First-principles data

A nanosheet of ZrSSe was studied in r2SCAN, where its electron affinity (EA) equals 5.3 eV.
Within PBE, a nanosheet of BiSbSe2Te (under an in-plane biaxial strain of +2%) is found to have an electron affinity (EA) of 5.1 eV.
Within PBEsol, a nanosheet of AuHO2 (uniaxial strain εxx = +1.5%, x ∥ shortest lattice vector) (remark: doubtful) is found to have an electron affinity (EA) of 5.2 eV.
A nanosheet of IrBr3 was studied in PBEsol, where its electron affinity (EA) equals 3.9 eV.